First-principles data

With r2SCAN, we obtain for LaRh3 [P63/mmc] a formation enthalpy of -0.55 eV/atom.
With r2SCAN+U+rVV10, we obtain for Mn2CdSrCl8 [P2/m] a formation enthalpy of -1.82 eV/atom.
With r2SCAN+U, we obtain for PuCdTlBr6 [P-31c] a formation enthalpy of -1.45 eV/atom.
Calculations on Bi3Zr10Sb3 [P-62m] with r2SCAN yield a formation enthalpy of -0.58 eV/atom.
With r2SCAN+U, we obtain for Mn7CuLa8O24 [P4/mmm] a formation enthalpy of -2.89 eV/atom.
Calculations on Zr3La [P4/mmm] with r2SCAN yield a formation enthalpy of 0.13 eV/atom.
With r2SCAN, we obtain for Ti2WC3 [C2/m] a formation enthalpy of -0.70 eV/atom.
With r2SCAN, we obtain for PtNb7 [R-3m] a formation enthalpy of -0.22 eV/atom.
Calculations on PbKPO4 [Pnma] with r2SCAN yield a formation enthalpy of -2.22 eV/atom.
Calculations on Sr2H2IBr [P4mm] with r2SCAN+rVV10 yield a formation enthalpy of -1.50 eV/atom.
Calculations on AgP4N7 [Pmn21] with r2SCAN yield a formation enthalpy of -0.34 eV/atom.
Calculations on In6MgSr [Amm2] with r2SCAN yield a formation enthalpy of -0.21 eV/atom.